1. aminated monoclinic HfO2(001) (bridging NH2: 3.8 nm⁻², bridging OH: 3.8 nm⁻²), surface Hf atom (bonded to 5 O and N, and to F of the adsorbate; 1.2 Å below the adsorbate-free surface's top heavy atom) beside intact adsorbed MoF6, θ = 0.95 nm⁻²: r2SCAN on r2SCAN+rVV10 geometries (remark: the surface is metastable, as it has a lower form; at best metastable, as a reacted form is lower) Q_Bader of Hf (ground state) 2.64 e, Bader charge on core-ionised Hf, counting the hole's positive charge 2.79 e